First-principles data

Calculations on an In atom occupying a Mg lattice site (next to 4 Se) in ordered Mg0.5Cd0.5S0.5Se0.5 (P3m1, trigonal) (1 in 8) with HSE yield a calculated widest gap near the Fermi level of 2.149 eV and a calculated gap between filled and empty levels of 0.000 eV.
With r2SCAN+D3(BJ), we obtain for a Hf atom occupying a Mg lattice site in MgGeP2 (I-42d, tetragonal) (1 in 8) (remark: doubtful) a calculated widest gap near the Fermi level of 0.875 eV. In experiments on undoped MgGeP2 (sphalerite, F-43m), the band gap is 2.0 eV.
With r2SCAN+SOC, we obtain for a neutral missing Ga atom in GaZnHf4N2 (P-6m2, hexagonal) (32-atom cell, from the pure elements) (remark: doubtful: it includes the strain energy of another functional's geometry) a formation energy of 3.13 eV.
Calculations on the Sr5BaO6 (010) surface (C2/m, monoclinic) (5.5 Å film) with SevenNet-l3i5 (machine-learned potential) yield a surface energy of 1.34 J/m².
Calculations on SbAt3 (R-3, rhombohedral) with r2SCAN+D3(BJ) yield an elastic constant C33 of 20.09 GPa, an elastic constant C44 of 5.91 GPa and a Poisson's ratio (Hill average) of 0.260.
Calculations on the Ga4NiCo2Ir (10-10) surface (R-3m, rhombohedral) (5.9 Å film) with MACE-MPA-0 (machine-learned potential) yield a surface energy of 1.51 J/m².
Calculations on a Bi atom occupying a Sn lattice site in SnRh3 (I4/mmm, tetragonal) (1 in 8) with r2SCAN-L yield a density of states within about 0.4 eV of the Fermi level of 1.103 states/eV per atom.
Calculations on a vanadium atom occupying a Ta lattice site in ordered YTa0.5Nb0.5O4 (Cm, monoclinic) (1 in 4) with r²SCAN (remark: doubtful: the cell isn't fully relaxed) yield a substitution energy of 2.53 eV.